Computed values

crystal, space group, case, method, remark, result
4H-silicon carbide, P6_3mc, "complex of a C vacancy defect and a Si vacancy defect (VC–VSi), 4H polytype, charge -2, on the Si site with 4 C at 1.88 to 1.89 Å and the C site with 4 Si at 1.88 to 1.90 Å, atom: C with 3 Si at 1.77 to 1.79 Å, 2.1 Å from the defect", r2SCAN ΔSCF, such values missed their lab check, C 1s binding energy shift with respect to the corresponding site in the pristine bulk -2.62 eV; C 1s binding energy minus its site-averaged value in the defect-free lattice -2.65 eV; C 1s initial-state CLS vs. the equivalent site in defect-free bulk -2.35 eV; final-state relaxation contribution to the C 1s BE shift from the perfect-lattice value at the same site -0.27 eV
the reactant complex of the gas-phase reaction SiCl3(CH2CH2CH3) + Si(OSiH3)3 → SiCl2(CH2CH2CH3) + SiCl(OSiH3)3, -, "doublet; second reactant: a molecular model of an E′ centre, which is a threefold Si with an unpaired electron; surface modeled: silica", ωB97M-V//ωB97X-D3(BJ), not checked against measurements, "H_rel (298 K, separated reactants as zero) -25.6 kJ mol⁻¹"
gas-phase reaction AlMe3 + H2S → AlMe2(SH) + CH4, -, -, PBE0-D3(BJ), not checked against measurements; the barrier from the reactants' complex may be much higher, "ΔH^‡ at 298 K for one step, referenced to isolated reactants -1.0 kJ mol⁻¹; entropy of activation at 298 K and 1 bar (elementary step, from separated reactants) -153 J/(mol K)"
TlBi2, P6/mmm, r2SCAN structure, r2SCAN+SOC + Boltzmann transport with a constant mean free path, "the same calculation in r2SCAN missed its lab check; without dispersion, so weakly bound layers or chains may lie too far apart; the lattice has imaginary phonons at 295 K in one or more functionals; a component's sign depends on the scattering that is assumed", "initial slope dρ_H/dB of the ordinary Hall resistivity for B ∥ a at 295 K (negative if electron-like) -0.250 ×10⁻¹⁰ m³/C; ordinary part of the weak-field Hall coefficient at 295 K for H//c (RH < 0 if electron-like) -4.59 ×10⁻¹⁰ m³/C; ordinary Hall effect (OHE) coefficient averaged over orientations at 295 K (weak field, negative for electrons) -1.70 ×10⁻¹⁰ m³/C"
dissociation of adsorbed Al(CH3)2Cl2 into adsorbed Al(CH3)2Cl and Cl on the Al/Co-terminated CoAl(110) surface, -, -, rev-vdW-DF2, this method puts whole depositions too far uphill; a bond is so stretched that an adsorbate may be little more than its pieces; a pose with a barely broken bond is lower, reaction energy with each species adsorbed separately 0.13 eV
amorphous oxide of In and Ga in the atomic ratio 2:1, -, "O atom (neighbours Ga at 1.91 Å (which has 4 O), In at 2.15 Å (4 O), In at 2.23 Å (6 O), In at 2.30 Å (5 O); 2.61 Å from the defect) at an O vacancy holding one H (charge -1; as H on metal; the missing O was bonded to 3 In and 1 Ga; nearest metals In at 1.7 Å, Ga at 2.2 Å, In at 2.2 Å, Ga at 2.5 Å and Ga at 3.5 Å)", r2SCAN meta-GGA, "not checked against measurements; a learned potential made the glass; metals trap two of the electrons, and in HSE06 such forms are almost never as stable as charge +1; without the cell's charged background, about 0.2 eV higher per unit of positive charge; with the core hole its sign may differ", initial-state O 1s core-level shift (CLS) from the mean O binding energy in the defect-free film 0.45 eV; initial-state oxygen 1s core-electron binding energy minus that of the same atom without the defect 0.67 eV
Mo6TlS8, R-3, r2SCAN structure, DFT (PBEsol), -, Fermi velocity averaged over the Fermi surface 1.66 ×10⁵ m/s
aluminum nitride (AlN), -, "B dopant on a N site (BN), charge -2, no free-carrier scattering, averaged over directions", r2SCAN + T-matrix and Boltzmann transport, this method missed its lab check on dopants that give free carriers; the defect's scattering is probably a little low; the change in the bonds probably reaches beyond the atoms calculated, "300 K lattice thermal conductivity at a defect density of 1E17 cm-3 344 W m⁻¹ K⁻¹; lattice thermal conductivity κL (300 K, 1e18 defects/cm³) 339 W m⁻¹ K⁻¹; phonon contribution to the thermal conductivity at 300 K with 1 × 10¹⁹ defects per cm³ 306 W m⁻¹ K⁻¹; κph (T = 300 K, N_def = 1 × 10²⁰ cm⁻³) 188 W m⁻¹ K⁻¹; phonon heat conductivity for 1 × 10²¹ defects per cubic centimeter at 300 K 67.0 W m⁻¹ K⁻¹"
cleavage of the Si–O bond by H3PO4 in water for the Si(OH)3-OGe(OH)3 cluster model of oxidized SiGe, -, "3 further explicit waters, etchant at 1 mol/L, associative path", ωB97M-V/SMD//B3LYP-D4, this method missed its lab check; the change with temperature is unreliable, largest free energy barrier at 80 °C measured from the reactants or any preceding minimum 75.5 kJ mol⁻¹; log10 of the Eyring rate constant per bond (s⁻¹) at 80 °C and 1 M etchant 1.7; largest free energy barrier at 160 °C measured from the reactants or any preceding minimum 95.8 kJ mol⁻¹; log10 of the Eyring rate constant per bond (s⁻¹) at 160 °C and 1 M etchant 1.4
ferroelectric orthorhombic hafnium oxide, -, "complex of a C dopant on an O site and a C dopant on an O site (CO–CO), in its lowest form at each charge", r2SCAN meta-GGA, the supercell may bias an open shell's anisotropy; not checked against measurements, "lowest principal elastic dipole moment at charge +1 and EF = Ev (positive sign: defect expands the lattice) -3.2 eV; elastic dipole tensor, middle principal component, q = +1, EF at VBM, positive if the defect expands the lattice 10.9 eV; maximum eigenvalue of the elastic dipole tensor Pij for q = +1 and EF = E_VBM (positive = expansive) 23.1 eV"
a-SiO2, -, one CO molecule, r2SCAN on r2SCAN+rVV10 geometries, not checked against measurements; a learned potential made the glass, "permeation energy barrier ΔE_perm (top of the easiest pathway through the glass, with the free gas as zero), median value for 5 cells 0.98 eV; activation energy for diffusion, from the most stable site to the top of the easiest path through the glass (median of 5 cells) 1.05 eV"
rhombohedral bismuth telluride, -, Cu dopant on a Bi site (CuBi), DD-RSH-CAM, a further charge may be stable; this method missed its lab check, highest stable charge state 0.00 e; lower end of the stable charge-state range -2 e
an isolated pair of neutral S and Cs atoms, -, "lowest electronic state found, spin-unrestricted", scalar-relativistic PBE0, unlike r2SCAN's, 2M_S at R = 0.25 Å 5; 2M_S at R = 0.35 Å 1
elementary step WF6* + Si* → WF5* + SiF* on W(110), -, -, harmonic transition-state theory on rev-vdW-DF2, this method missed its lab check on barriers, log10 of the reverse reaction rate per site in s⁻¹ at unit coverages and 300 °C -12.2
gaseous AlCl2(NEtMe), -, name: dichloro(ethylmethylamido)aluminium, binary-encounter-Bethe (BEB) theory on Hartree-Fock orbitals with an ωB97M-V threshold, not checked against measurements, total EI cross section (10 eV) 0.196 Å²; total EI cross section (12 eV) 0.516 Å²; total EI cross section (15 eV) 2.02 Å²; total EI cross section (20 eV) 6.29 Å²; total EI cross section (30 eV) 12.4 Å²; total EI cross section (50 eV) 17.5 Å²
CaF2, Fm-3m, "fluorite-type structure, in shear on (111) along [11-2], other stresses relaxed", r2SCAN meta-GGA, -, shear force per unit deformed area at 1.4% shear strain 0.69 GPa; shear force per unit deformed area at 3.5% shear strain 1.73 GPa; shear force per unit deformed area at 7% shear strain 3.46 GPa; shear force per unit deformed area at 10.5% shear strain 5.18 GPa; shear force per unit deformed area at 14% shear strain 6.80 GPa
"Be-doped InP (F-43m, 7.3×10²⁰ cm⁻³, 3.7% of In sites substituted)", -, "periodic array of neutral dopants, at the undoped r2SCAN+rVV10 lattice, no spin-orbit coupling", LAK on r2SCAN geometries, the same calculation in HSE06 missed its lab check, "calculated ΔEg (undoped host, same hole density, jellium background) 0.011 eV; blue shift of the absorption edge of the undoped host at the same hole concentration in jellium 0.358 eV; m*h,opt of the undoped host at matched carrier density with jellium compensation 0.558 m0; unscreened Drude plasma frequency of the pure host with equivalent jellium-compensated hole doping 1.34 eV"
low-density amorphous InGaZnO4 (5.53 g/cm³), -, "O atom (bonded to 2 In and 2 Zn; 3.15 Å from the defect) at interstitial H (charge +1; as a hydroxyl; nearest metals Zn at 2.3 Å, Ga at 2.5 Å, In at 2.6 Å, Zn at 2.8 Å and In at 2.9 Å)", r2SCAN meta-GGA, "not checked against measurements; a learned potential made the glass; without the cell's charged background, about 0.2 eV higher per unit of positive charge; with the core hole its sign may differ", initial-state O 1s core-level shift (CLS) from the mean O binding energy in the defect-free film 0.00 eV; initial-state oxygen 1s core-electron binding energy minus that of the same atom without the defect 0.07 eV
CH3CH(CH3)NCH adsorbed on the (111) facet of CoSi2 with Si as the terminating layer, -, -, rev-vdW-DF2, -, minimum adsorbate–surface C–Co distance 1.91 Å; minimum adsorbate–surface N–Si distance 1.83 Å; length of the longest C-N bond within the adsorbed species 1.48 Å; longest intra-adsorbate C-C bond length 1.53 Å
amorphous MoO3 with 4.1 OH per nm² (a model of molybdenum's native oxide), -, "reaction O-H* + MoCl5 → O-MoCl4* + HCl at a full inhibitor layer of butanethiol (bound by BuSH + OH* → C4H9S* + H2O; 4.1 per nm²), less one molecule per cell,, 1.46 nm² cell", HSE06-D3(BJ)//r2SCAN+rVV10, not checked against measurements; one patch of a glass that a learned potential made, "ΔE, separated reactants → separated products -0.13 eV"
strontium-doped tetragonal HfO2 (space group P42/nmc) with Sr on 9.38% of its cation sites and compensating vacancies on 4.69% of its O sites, -, "stress-free, one quasi-random Hf29Sr3O61 cell", DFT (PBEsol), "the same calculation in r2SCAN+rVV10 missed its lab check; the tetragonal cell is distorted, and is tetragonal only on average", "mean static dielectric constant at fixed strain 28.0; lowest principal low-frequency permittivity at constant strain, electronic plus ionic 24.2; intermediate principal static dielectric constant (strain-clamped) 28.0; highest principal static relative permittivity at constant strain 31.8"
silicon (Si), -, "complex of interstitial Fe and interstitial H (Fe_i–H_i), charge +2, spin 3/2, about Cs symmetry, nucleus: Fe with 10 Si at 2.42 to 2.81 Å, part of the defect and with the most spin", HSE06 hybrid DFT, "transition-metal guests' couplings missed their lab check; the orbital term is left out, and may be large", isotropic component of the ⁵⁷Fe A tensor -14.6 MHz; b(⁵⁷Fe) in A∥ = a + 2b -1.76 MHz
"dissociative attachment (e + RhCl → Rh⁻ + Cl, gas phase)", -, -, PBE0-D3(BJ)//ωB97X-D3(BJ), not checked against measurements; an atom's spin-orbit lowering may be too small, 0 K thermochemical threshold energy 2.60 eV
zinc oxide (ZnO), P6_3mc, "I2 stacking fault on (0001), under 2% tensile biaxial strain in the plane, repeated every 51 Å", HSE06 on r2SCAN geometries, not checked against measurements, calculated band gap reduction 0.126 eV; ΔEv relative to the perfect crystal 0.075 eV; ΔEc relative to the perfect crystal (positive = higher in energy) -0.050 eV; calculated bandgap of the fault-free crystal 2.545 eV